DFT results

crystal & symmetry & case & theory & remark & result \\
\hline
hexagonal HfNbCN & P-6m2 & oxygen at the carbon position (OC), 1 in every 8 substituted & r2SCAN & - & electronic density of states near the Fermi level (within about 0.4 eV) 0.259 states/eV per atom \\
tetragonal Ta3MoGe4Si4 & I4mm & - & MACE-MPA-0 (machine-learned potential) & - & heat of formation -0.27 eV atom⁻¹ \\
pyrite-type PdSe2 & - & (001) slab, 12.7 Å thin film & LDA & doubtful: it includes the strain energy of another functional's geometry & surface energy per unit area 0.50 J m-2 \\
tetragonal AgCuIn4 & I422 & (100) slab, 6.8 Å thin film & r2SCAN & doubtful & electronic density of states near the Fermi level (within about 0.2 eV) 0.390 states/eV per atom \\
cubic Ge3N4 & I-43d & indium at the germanium position (InGe), 16.7% In substitution & PBEsol & - & unit-cell edge length a 6.969 Å; average distance from the dopant site to its 4 nearest neighbors 2.039 Å; ΔV/V (per-atom volumes) 7.079 % \\
GaAl5N6 & R3 & Si substituting for Al (site 3 of 3), 1 in 20 & PBE & - & ΔE_sub 2.85 eV \\
orthorhombic Al3P2As & Imm2 & - & SevenNet-0 (machine-learned potential) & - & heat of formation -0.60 eV atom⁻¹ \\
tetragonal ZnAlGaSe4 & I-4 & - & PBEsol & - & average electron effective mass 0.16 m0 \\